First-principles data

Task: estimate the PBE0-D3(BJ) result for gaseous AlHBr2.
Answer: Al-Br distance (centre to ligand) 2.237 Å, Al-H distance (centre to ligand) 1.564 Å, intrinsic atomic orbital charge on the central Al 0.81 e and Bader charge on the central Al 2.27 e